crystal	symmetry	method	result
tetragonal PtIrNiTa	No. 119	DFT (r2SCAN)	nearest neighbours (Ni–Ir) 2.71 Å; nearest neighbours (Ta–Ir) 2.71 Å; nearest neighbours (Ta–Pt) 2.71 Å
orthorhombic Hf7B4C4	No. 71	DFT (r2SCAN)	nearest neighbours (B–B) 1.83 Å; nearest neighbours (Hf–C) 2.21 Å; nearest neighbours (Hf–B) 2.44 Å
La2Pt4Ga3P	P-4m2	DFT (r2SCAN)	nearest neighbours (Pt–Ga) 2.48 Å; nearest neighbours (Pt–P) 2.48 Å; nearest neighbours (La–Ga) 3.26 Å
rhombohedral Zn3Ba4	No. 166	DFT (r2SCAN)	nearest neighbours (Ba–Zn) 3.45 Å
tetragonal InZn4Au3La2	No. 115	DFT (r2SCAN)	nearest neighbours (Au–Zn) 2.55 Å; nearest neighbours (Zn–In) 2.68 Å; nearest neighbours (La–Au) 3.32 Å
IrSn3S	C2/c	DFT (r2SCAN)	nearest neighbours (Ir–Sn) 2.54 Å; nearest neighbours (Sn–S) 2.73 Å
Y3Mg3CuAgZn	P-6	DFT (r2SCAN)	nearest neighbours (Mg–Cu) 2.73 Å; nearest neighbours (Mg–Zn) 2.93 Å; nearest neighbours (Mg–Ag) 2.94 Å; nearest neighbours (Y–Zn) 3.06 Å
Rb3Li2UCl9	P-3m1	r2SCAN+U	nearest neighbours (Li–Cl) 2.35 Å; nearest neighbours (U–Cl) 2.62 Å; nearest neighbours (Rb–Cl) 3.35 Å
monoclinic IrAg2Cl8	No. 12	r2SCAN+rVV10	nearest neighbours (Cl–Cl) 2.16 Å; nearest neighbours (Ir–Cl) 2.32 Å; nearest neighbours (Ag–Cl) 2.47 Å
monoclinic Mn5LiI12	No. 12	r2SCAN+U+rVV10	nearest neighbours (Mn–I) 2.88 Å; nearest neighbours (Li–I) 2.95 Å
Zr5Si2Bi	I4/mcm	DFT (r2SCAN)	nearest neighbours (Si–Si) 2.58 Å; nearest neighbours (Zr–Si) 2.75 Å; nearest neighbours (Zr–Bi) 3.03 Å
VO(SeO3)·H2O	P-1	r2SCAN+U+rVV10	nearest neighbours (H–O) 0.97 Å; nearest neighbours (V–O) 1.60 Å; nearest neighbours (Se–O) 1.67 Å